DFT results

| crystal | system | method | remark | result |
|---|---|---|---|---|
| gas-phase reaction InH2(OEt) → InH3 + MeCHO | - | PBE0-D3(BJ) | not checked against measurements | enthalpy of reaction at 298 K 102.1 kJ/mol; ΔS_rxn at 298 K and 1 bar 140 J/(mol K) |
| the gas-phase reaction SiI3OC(CH3)(CHC(CH3)(O)) → CH3C(O)CHCCH2 + SiI3OH | - | optB88-vdW//PBE0-D3(BJ) | not checked against measurements | enthalpy of reaction at 298 K 135.5 kJ/mol |
| gas-phase reaction Ru(cod)(CO)3 → Ru(cod)(CO)2 + CO | cod: 1,5-cyclooctadiene | CCSD(T)//PBE0-D3(BJ) | the same calculation in ωB97M-V missed its lab check | enthalpy of reaction at 298 K 133.0 kJ/mol |
| the gas-phase reaction Al(CH3CH(CH2)CH3)2(acac) → AlH(CH3CH(CH2)CH3)(acac) + CH3C(CH2)CH3 | acac: acetylacetonate | ωB97M-V//PBE0-D3(BJ) | this method missed its lab check | enthalpy of reaction at 298 K 107.4 kJ/mol |
| gas-phase reaction BH2N(C(CH3)(NCH(CH3)2))(CH(CH3)2) → BH2N(C(CH3)(NCH(CH3)2))(CHCH3) + CH3 | - | r2SCAN+rVV10//PBE0-D3(BJ) | not checked against measurements | enthalpy of reaction at 298 K 283.5 kJ/mol |
| gas-phase reaction cyclo[CH2CH2CH2CH2CHCH] → cyclo[CH2CH2CHCH2CHCH] + H | - | PBE0-D3(BJ) | not checked against measurements | enthalpy of reaction at 298 K 393.8 kJ/mol; ΔS_rxn (298 K, 1 bar) 132 J/(mol K) |
| gas-phase protolysis Ir(MeCp)(chd) + HI → Ir(chd)I + MeCpH | MeCpH: 1-methylcyclopentadiene, chd: 1,3-cyclohexadiene | r2SCAN-D4//ωB97X-D3(BJ) | the same calculation in ωB97M-V missed its lab check on transition metals' reaction enthalpies | ΔH_rxn at 298 K 66.4 kJ/mol |
| protonolysis reaction Al(C2H5)3(g) + CH3OH(g) → Al(C2H5)2(CH3O)(g) + C2H6(g) | - | ωB97M-V//ωB97X-D3(BJ) | - | ΔH_rxn at 298 K -152.7 kJ/mol; molar Gibbs energy change on reaction at 100 °C and a pressure of 1 bar -150.1 kJ/mol; molar Gibbs energy change on reaction at 200 °C and a pressure of 1 bar -149.3 kJ/mol; molar Gibbs energy change on reaction at 300 °C and a pressure of 1 bar -148.3 kJ/mol; molar Gibbs energy change on reaction at 400 °C and a pressure of 1 bar -147.3 kJ/mol |
| gas-phase reaction Al(C2H5)2I → Al(C2H5)2 + I | - | r2SCAN+rVV10//PBE0-D3(BJ) | not checked against measurements | enthalpy of reaction at 298 K 356.3 kJ/mol |
| gas-phase abstraction Pt(MeCp)(CH3)3 + OH → Pt(cyclo[C(CH2)CHCHCHCH])(CH3)3 + H2O | - | ωB97M-V//ωB97X-D3(BJ) | this method missed its lab check on transition metals' reaction enthalpies | ΔH_rxn at 298 K -102.6 kJ/mol; molar Gibbs energy change on reaction at 100 °C and a pressure of 1 bar -103.5 kJ/mol; molar Gibbs energy change on reaction at 200 °C and a pressure of 1 bar -104.4 kJ/mol; molar Gibbs energy change on reaction at 300 °C and a pressure of 1 bar -105.4 kJ/mol; molar Gibbs energy change on reaction at 400 °C and a pressure of 1 bar -106.5 kJ/mol |
| gas-phase reaction Ga(acac) + H2O → Ga(OH) + Hacac | acac: acetylacetonato | CCSD(T)//PBE0-D3(BJ) | not checked against measurements | enthalpy of reaction at 298 K 53.5 kJ/mol |
| the gas-phase reaction GeCp2 + H2O → GeCp(OH) + CpH | - | ωB97M-V//PBE0-D3(BJ) | not checked against measurements | enthalpy of reaction at 298 K -5.6 kJ/mol; Gibbs free energy of reaction at 298 K and 1 bar -9 kJ/mol; Gibbs free energy of reaction at 500 K and 1 bar -13 kJ/mol; Gibbs free energy of reaction at 700 K and 1 bar -18 kJ/mol |
| the gas-phase ligand exchange SiH3N(CH3)2 + Al(C2H5)3 → SiH3CH2CH3 + Al(N(CH3)2)(C2H5)2 | - | CCSD(T)//ωB97X-D3(BJ) | not checked against measurements | ΔH_rxn at 298 K -54.8 kJ/mol |
| gas-phase reaction Rh(acac)3 → Rh(acac)2(CH3) + CH3C(O)CHCO | acac: acetylacetonate | r2SCAN-D4//PBE0-D3(BJ) | not checked against measurements | enthalpy of reaction at 298 K 209.3 kJ/mol |
| the gas-phase reaction Al(CH3)BrCl → Al(CH3)Br + Cl | - | PBE0-D3(BJ) | not checked against measurements | enthalpy of reaction at 298 K 480.7 kJ/mol; ΔS_rxn (298 K, 1 bar) 129 J/(mol K) |
| the gas-phase reaction TeI2 + NH3 → TeI(NH2) + HI | - | r2SCAN-D4//PBE0-D3(BJ) | not checked against measurements | enthalpy of reaction at 298 K 82.2 kJ/mol |
| gas-phase protolysis Al(CH3CH(CH3)O)(CH3)2 + HCOOH → Al(HCOO)(CH3)2 + CH3CH(CH3)OH | - | CCSD(T)//ωB97X-D3(BJ) | - | ΔH_rxn at 298 K -67.8 kJ/mol |
| gas-phase reaction Ba(iPr-amd)2 + H2O → Ba(OH)(iPr-amd) + HiPr-amd | iPr-amd: N,N'-diisopropylacetamidinato | PBE0-D3(BJ) | not checked against measurements | enthalpy of reaction at 298 K 22.3 kJ/mol; ΔS_rxn at 298 K and 1 bar 83 J/(mol K) |
| gas-phase reaction CH2C(NH2)NH2 → CH2CNH2 + NH2 | - | rev-vdW-DF2//PBE0-D3(BJ) | not checked against measurements | enthalpy of reaction at 298 K 419.0 kJ/mol |
| bimolecular gas-phase exchange RuOF4 + BH3 → RuH(O)F3 + BH2F | - | r2SCAN-D4//ωB97X-D3(BJ) | not checked against measurements; a species has a lower, rearranged form | ΔH_rxn at 298 K -162.4 kJ/mol |
| bimolecular gas-phase exchange Ga(CH3)3 + AlCl3 → Ga(CH3)2Cl + Al(CH3)Cl2 | - | PBE0-D3(BJ)//ωB97X-D3(BJ) | not checked against measurements | ΔH_rxn at 298 K -16.0 kJ/mol |
| the gas-phase protolysis MoO2I2 + N2H4 → MoO2(NH2NH)I + HI | - | PW6B95-D3(BJ)//ωB97X-D3(BJ) | the same calculation in ωB97M-V missed its lab check on transition metals' reaction enthalpies | ΔH_rxn at 298 K 19.1 kJ/mol |
| gas-phase reaction cod → cyclo[CH2CH2CHCHCH2CHCHCH] + H | cod: 1,5-cyclooctadiene | ωB97M-V//PBE0-D3(BJ) | not checked against measurements | enthalpy of reaction at 298 K 356.6 kJ/mol |
| gas-phase reaction BiH2(OH) → BiH + H2O | - | CCSD(T)//PBE0-D3(BJ) | not checked against measurements; spin-orbit coupling is treated only roughly | enthalpy of reaction at 298 K -12.5 kJ/mol |
| bimolecular gas-phase exchange Zn(CH3)2 + BH3 → ZnH(CH3) + BH2CH3 | - | r2SCAN-D4//ωB97X-D3(BJ) | not checked against measurements | ΔH_rxn at 298 K -31.5 kJ/mol |
| gas-phase reaction of Rh(CH2CHCH2)3 with (CH3)3CNH2 to form Rh((CH3)3CNH)(CH2CHCH2)2 by proton transfer and CH3CHCH2 elimination | - | PBE0-D3(BJ)//ωB97X-D3(BJ) | the same calculation in ωB97M-V missed its lab check on transition metals' reaction enthalpies | ΔH_rxn at 298 K 81.7 kJ/mol |
| gas-phase reaction AlH2(NHMe) → AlH3 + HN=CH2 | - | PBE0-D3(BJ) | not checked against measurements | enthalpy of reaction at 298 K 216.4 kJ/mol; ΔS_rxn at 298 K and 1 bar 142 J/(mol K) |
| bimolecular gas-phase exchange CuI + AlH3 → CuH + AlH2I | - | ωB97M-V//ωB97X-D3(BJ) | not checked against measurements | ΔH_rxn at 298 K 13.1 kJ/mol; molar Gibbs energy change on reaction at 100 °C and a pressure of 1 bar 10.8 kJ/mol; molar Gibbs energy change on reaction at 200 °C and a pressure of 1 bar 10.1 kJ/mol; molar Gibbs energy change on reaction at 300 °C and a pressure of 1 bar 9.4 kJ/mol; molar Gibbs energy change on reaction at 400 °C and a pressure of 1 bar 8.6 kJ/mol |
| gas-phase reaction CH3CH(CH3)NCHCHNH → CH3CHNCHCHNH + CH3 | - | ωB97M(2)//PBE0-D3(BJ) | - | enthalpy of reaction at 298 K 309.5 kJ/mol |
| bimolecular gas-phase abstraction step CH3 + TiCl4 → CH3Cl + TiCl3 | - | PBE0-D3(BJ)//ωB97X-D3(BJ) | the same calculation in ωB97M-V missed its lab check on transition metals' reaction enthalpies | ΔH_rxn at 298 K 14.0 kJ/mol |
| the gas-phase reaction Al(dmap)(CH3)2 → Al(CH3NCH2CH(CH3)O)(CH3)2 + CH3 | dmap: 1-dimethylamino-2-propoxide | r2SCAN+rVV10//PBE0-D3(BJ) | not checked against measurements | enthalpy of reaction at 298 K 283.8 kJ/mol |
| gas-phase reaction SiCl(CH3)3 + Si(O)(OSiH3)3 → SiCl(CH2)(CH3)2 + Si(OH)(OSiH3)3 | second reactant: a molecular model of a non-bridging oxygen, which is an Si-O radical; surface modeled: silica | r2SCAN-D4//ωB97X-D3(BJ) | not checked against measurements | ΔH_rxn at 298 K -83.0 kJ/mol |